formula & symmetry & method & result \\
\hline
ZrPt₂S₅Se & Cm, #8 & r2SCAN & hole effective mass mh* harmonically averaged over directions 0.368 mₑ \\
La₃AsO₆ & R3̄, #148 & PBEsol & hole effective mass mh* harmonically averaged over directions 2.597 mₑ; Voigt–Reuss–Hill shear modulus 38.57 GPa; Hill-averaged Young's modulus 104.7 GPa; C11 199.0 GPa; C12 93.22 GPa; C13 102.2 GPa \\